Q: What does PET-OMAD-S (machine-learned potential) give for SnSiGe2C (Cm)?
A: The polycrystalline longitudinal sound velocity is 5.176 km s⁻¹, the aggregate shear-wave velocity VS is 2.775 km s⁻¹ and the Debye temperature derived from elastic moduli is 345.5 K.

Task: estimate the PBE0+SOC result for a neutral selenium-on-tellurium antisite defect (Se(Te)) (site 2 of 4) in Hf4SSe3Te4 (Pm) (cell size N_atoms = 24).
Answer: theoretical largest energy gap near the Fermi level 0.891 eV and theoretical E_LUMO − E_HOMO 0.891 eV